Calculated properties

HSE06 gives the (110) face of Cr1 Nb1 O6 Sr2 (Fm-3m, #225) (a half layer of O termination above Sr2CrNbO2, from the bulk band edges) an electron affinity χ of 3.34 eV.